## RbMgSbI6 (P312)
PET-OMat-S (machine-learned potential) results
volume: 48 Å3/atom

## TiWC (P-3m1, trigonal)
r2SCAN+SOC results
enthalpy of formation: -0.5 eV/atom